{"formula": "3-layer stack of BN in Ab Bc Ca stacking", "case": "anion positions in capital letters, lowest atomic plane first", "xc": "rev-vdW-DF2 with spin-orbit coupling", "remark": "not checked against measurements", "ΔV (electrostatic potential averaged over atomic sites, layer 2 − layer 1, counted from the bottom) [mV]": 161.0, "ΔV (electrostatic potential averaged over atomic sites, layer 3 − layer 2, counted from the bottom) [mV]": 109.3}
{"formula": "a 5-layer stack of MoS2 in AbA CaC AbA BaB AbA stacking", "case": "sites lettered from the bottom, anions in capitals", "xc": "rev-vdW-DF2", "remark": "not checked against measurements", "ΔV (electrostatic potential averaged over atomic sites, layer 2 − layer 1, counted from the bottom) [mV]": 70.3, "ΔV (electrostatic potential averaged over atomic sites, layer 3 − layer 2, counted from the bottom) [mV]": -62.1, "ΔV (electrostatic potential averaged over atomic sites, layer 4 − layer 3, counted from the bottom) [mV]": -1.6, "ΔV (electrostatic potential averaged over atomic sites, layer 5 − layer 4, counted from the bottom) [mV]": -8.7}